First-principles data

crystal	symmetry	case	functional	remark	lowest phonon resonance frequency (sharp or broad resonance) in the scattering phase shifts [THz]
diamond cubic silicon	#227	interstitial Ru atom (Ru_i), neutral charge state, spin magnetic moment 2 μ_B	r2SCAN + T-matrix	not checked against measurements; leaves out scattering by the defect's spin or reorientation	3.2